Computed values

detailed balance with unit sticking on optB88-vdW//rev-vdW-DF2 predicts that IrO<sub>3</sub> on Ir(100) (remark: the same calculation in rev-vdW-DF2 missed its lab check on binding energies; some starts fell apart, so it may be short-lived) has a log10 of the desorption rate constant in s⁻¹ at 200 °C of -22.1, a log10 of the desorption rate constant in s⁻¹ at 300 °C of -15.1 and a log10 of the desorption rate constant in s⁻¹ at 400 °C of -10.1.

DFT-r2SCAN predicts that ZnO (P6<sub>3</sub>mc) (wurtzite-type, stretched along [10-11] with transverse and shear stresses relaxed to zero) (remark: on a coarse k-mesh that may miss the band edges) has a band-gap energy at the highest point of the r2SCAN stress–strain curve of 0.78 eV.

DFT-r2SCAN gives an O atom (bonded to 3 In; 3.30 Å from the defect) at an O vacancy (charge 0; the missing O was bonded to 1 In and 2 Ga; nearest metals In at 1.4 Å, Ga at 1.8 Å, Ga at 2.3 Å, In at 3.5 Å and In at 3.5 Å) in a-InGaZnO (In:Ga:Zn = 3:1:1) (remark: such values missed their lab check; a learned potential made the glass; it may ionize in a larger cell) a ¹⁷O quadrupole coupling constant (C_Q) of 3.66 MHz and an EFG asymmetry parameter η of 0.51.

r²SCAN+rVV10 gives a substrate-free ZrO<sub>2</sub> film with a thickness of 8 cation layers, cut parallel to the (001) plane of the polar Pca21 crystal (2 H<sub>2</sub>O added per 27 Å² cell on each of the two surfaces, polar c axis, (+) and (−) faces those of the as-cut slab) (remark: not checked against measurements; the film left that phase as it relaxed, and what it became depends on the search) an excess stress per surface in the direction of the 5.06 Å cell edge (positive values tensile) of -7.55 N/m.

DFT-HSE06 predicts that B<sub>Ce</sub> in cubic CeO<sub>2</sub> (remark: r2SCAN misplaces the host's 4f levels; the host's gap may be too narrow; not checked against measurements) has a (+3/+1) defect level above the top of the valence band of 1.62 eV, a (+3/+1) defect level below the bottom of the conduction band of 2.01 eV, a (+1/-1) defect level above the top of the valence band of 1.68 eV and a (+1/-1) defect level below the bottom of the conduction band of 1.95 eV.

r²SCAN ΔSCF gives the nearest metal to an H on metal at an O vacancy holding one H (charge +1) in amorphous indium-zinc oxide (5:1 In:Zn) (remark: not checked against measurements; a learned potential made the glass; without the cell's charged background, about 0.2 eV higher per unit of positive charge; some sites include a lasting rearrangement of the glass) a Zn 2p XPS binding-energy shift from the element's average in the defect-free film (lowest of 7 sites occupied by Zn) of 0.30 eV and a Zn 2p BE shift vs. the defect-free film's Zn mean (highest of 7 sites occupied by Zn) of 0.53 eV.

HSE06+D3(BJ)//r²SCAN+rVV10 predicts that a single Co adatom on Si(111), with one CH3 on each top Si atom (unreacted with the surface) (remark: the same calculation in r2SCAN+rVV10 missed its lab check; may include a change of the surface itself; an atom lies within the surface) has an energy released on adsorbing a free atom from vacuum (positive if exothermic) of 2.28 eV.

DFT-PBEsol predicts that (In, Ta) co-doped CaTiO<sub>3</sub> perovskite (1 In and 1 Ta on Ti sites per 8 f.u.) (most favorable arrangement found, cell and ions relaxed, space group P1, referred to pseudo-cubic axes a ≤ b ≤ c) (remark: the same calculation in PBEsol on the r2SCAN+rVV10 structure missed its lab check) has an optical relative permittivity parallel to a of 5.63, a b-axis optical permittivity of 5.59 and a clamped-ion dielectric constant in the c direction of 5.54.

optB88-vdW//rev-vdW-DF2 predicts that the reaction Ru(C2H5)Cp(CO)2* + O* → Ru(C2H5)(CO)2* + cyclo[CH(O)CHCHCHCH]* on Ru(0001) precovered with 5.0 O per nm² (in-plane cell area 1.59 nm²) (remark: the same calculation in rev-vdW-DF2 missed its lab check on clean surfaces' barriers; the barrier may be too high, as the path starts above the reactants' lowest state; only an estimate, as no saddle converged) has an E<sub>a</sub> relative to separately adsorbed reactants of 1.90 eV.

B3LYP-D4/C-PCM with no outer waters gives [Sn(H<sub>3</sub>SiO<sub>4</sub>)<sub>2</sub>(OH)<sub>2</sub>(H<sub>2</sub>O)<sub>2</sub>] dissolved in water (octahedral, singlet, ligand bound by 2 O, protonated at O ×6; ligand, in any protonation state: silicate) a shortest tin–ligand oxygen bond distance of 2.026 Å, a longest Sn–O(L) distance of 2.034 Å, a length of the shortest Sn–OH bond of 2.007 Å, a greatest tin–oxygen distance to coordinated OH⁻ of 2.032 Å, a shortest Sn–O<sub>w</sub> bond distance of 2.249 Å and a longest Sn–water bond distance of 2.256 Å.

RPBE at r²SCAN's lattice predicts that O on As's site next to Si on Al's site in zinc-blende AlAs (F-43m) (charge 0, C3v symmetry, local vibrational mode: the highest of 8, 2-fold degenerate) has a harmonic vibrational frequency (64-site supercell, single k-point) of 497 1/cm.

r²SCAN with HSE06 band edges gives Mo<sub>i</sub> in rhombohedral BaTiO<sub>3</sub> (R3m) (remark: a lower state may be missing; an unsure finite-size correction; the guest may have taken a host atom's site) a ZPL energy for hole capture by the +5 charge state of 2.10 eV, a reorganization energy for hole capture by the q = +5 defect of 0.65 eV and an emission FWHM at 300 K for hole capture in charge state +5 of 0.57 eV.

DFT-r2SCAN predicts that an In atom inserted into amorphous MoN (inserted into the largest voids, then relaxed, average over sites) (remark: not checked against measurements; a learned potential made the glass) has a heat of solution relative to bulk In of 1.41 eV.

harmonic transition-state theory on r²SCAN+rVV10//rev-vdW-DF2 gives the reaction IrF* → Ir* + F* on Si-terminated IrSi(011) (axes b < a < c) precovered with 5.1 F per nm² (in-plane cell area 1.57 nm²) (remark: the same calculation in rev-vdW-DF2 missed its lab check on clean surfaces' barriers; the surface itself rearranges) a log10(k<sub>f</sub>/s⁻¹) at 200 °C of 6.7, a log10(k<sub>f</sub>/s⁻¹) at 300 °C of 7.7 and a log10(k<sub>f</sub>/s⁻¹) at 400 °C of 8.3.

DD-PBE0 on HSE06 geometries gives the C<sub>O</sub>–Sn<sub>Hf</sub> pair in monoclinic HfO<sub>2</sub> (P2<sub>1</sub>/c) (charge -1, spin 1/2, on the O site with 4 Hf at a mean 2.20 Å, about C1 symmetry, nucleus: Hf with 6 O at 2.06 to 2.27 Å and 1 C at 2.28 Å, 2.28 Å from the atom with the most spin) (remark: this charge is never the stable one) a N↑ − N↓ in the atom's Voronoi cell of -0.001 electrons.

HSE06 on r²SCAN geometries predicts that an O atom (bonded to 2 Ga and 1 Zn; 2.79 Å from the defect) at an O vacancy holding one H (charge -1; as H on metal; the missing O was bonded to 1 Ga and 3 Zn; nearest metals Zn at 1.9 Å, Zn at 2.0 Å, Ga at 2.1 Å, Zn at 2.7 Å and Ga at 2.8 Å) in a-InGaZnO (In:Ga:Zn = 1:3:6) (remark: such values missed their lab check; a learned potential made the glass; metals trap two of the electrons, and in HSE06 such forms are almost never as stable as charge +1) has a ¹⁷O quadrupole coupling constant (C_Q) of 5.14 MHz.

ωB97M-V/SMD//B3LYP-D4 predicts that the aqueous cleavage of the Si-F bond of Si(OSiH3)3-F (a cluster model of fluorinated SiO2) by H3PO4 (3 further explicit waters, etchant at 1 mol/L, associative path) (remark: this method missed its lab check) has a ΔE<sub>elec</sub> of the intermediate (adduct) vs. separated reactants of -38.2 kJ/mol.

LAK on r²SCAN geometries gives a Ga atom (bonded to 5 O; 3.91 Å from the defect) at an O vacancy (charge +2; the missing O was bonded to 3 In and 1 Ga; nearest metals In at 2.3 Å, In at 2.3 Å, Ga at 2.5 Å, In at 2.9 Å and Ga at 3.6 Å) in amorphous indium-gallium oxide (1:2 In:Ga) (remark: such values missed their lab check; a learned potential made the glass; includes a lasting rearrangement of the glass) a C_Q (e²qQ/h) of ⁷¹Ga of -21.5 MHz.

LAK ΔSCF on r²SCAN geometries gives a W atom (bonded to 9 W at 2.68 to 3.21 Å and 1 Al at 2.78 Å; in the electrode's outer plane) in a stack of amorphous Al<sub>2</sub>O<sub>3</sub> sandwiched between two W(110) electrodes (remark: atoms' shifts narrowly missed their lab check; one small model of the interface; the stack has a lower, rebuilt form) a W 4f7/2 BE (vs. E<sub>F</sub>, calibrated to one measured line) of 30.90 eV and a W 4f chemical shift from the mean binding energy in the electrode interior of -0.28 eV.

DFT-HSE06 gives the Ca<sub>Ga</sub>–Li<sub>i</sub> pair in GaN (charge +1, spin 1/2, about Cs symmetry, nucleus: Li with 3 N at 1.95 to 2.01 Å, 5 Ga at 2.34 to 2.47 Å and 1 Ca at 2.47 Å, part of the defect, 4.57 Å from the atom with the most spin) a ⁷Li principal hyperfine coupling constant of smallest magnitude of 0.14 MHz, an intermediate-magnitude principal component of the ⁷Li HFC tensor of -0.86 MHz and a largest-magnitude principal value of the ⁷Li hyperfine tensor of -0.88 MHz.

DFT-r2SCAN predicts that a Ga atom (bonded to 4 O; 3.16 Å from the defect) at interstitial H (charge -1; as H on metal; nearest metals Zn at 1.6 Å, Zn at 1.7 Å, Zn at 2.9 Å, Zn at 3.1 Å and Ga at 3.2 Å) in amorphous gallium-zinc oxide (1:2 Ga:Zn) (remark: such values missed their lab check; a learned potential made the glass; usually not the lowest form at this charge) has a C_Q (e²qQ/h) of ⁷¹Ga of 17.4 MHz and an EFG asymmetry parameter η of 0.28.

r²SCAN+rVV10 gives the band of the scissor of NH2 bonded to Si (6 modes per cell) at the reacting site before the step N-H* + HfBr4 → N-HfBr3* + HBr on β-Si<sub>3</sub>N<sub>4</sub>(0001) with surface densities of 6.0 nm⁻² for NH<sub>2</sub> and 6.0 nm⁻² for NH (in-plane cell area of 1.5 nm²) (remark: such values missed their lab check in r2SCAN+rVV10) a harmonic wavenumber of the lowest mode in the band of 1522 1/cm, a harmonic vibrational frequency of the band's highest mode of 1538 1/cm, an ω<sub>harm</sub> for an E-field along the surface normal of 1537 1/cm and an infrared absorption wavenumber (harmonic approx., in-plane field) of 1524 1/cm.

optB88-vdW//rev-vdW-DF2 gives SiF<sub>2</sub>CH<sub>3</sub>(ads) → SiFCH<sub>3</sub>(ads) + F(ads) on HfSi(210) (Si termination, b < c < a setting) (remark: not checked against measurements) a ΔE<sub>rxn</sub> (species adsorbed separately) of -0.17 eV.

PBEsol on rescaled r²SCAN geometries predicts that the C-N pair (both atoms off-center substitutionals on Ni sites) in NiSi (Pnma) (MnP type structure, 96-site supercell, 3.17 Å apart, on lattice sites 3.34 Å apart, sharing 1 host neighbour, C beside 4 Si and 1 Ni, N beside 3 Si and 1 Ni) (remark: not checked against measurements; may include binding to the vacancies beside the guests; the interaction reaches far, so further shells and periodic images may matter) has a pair binding energy (positive when binding is favorable) of -0.210 eV.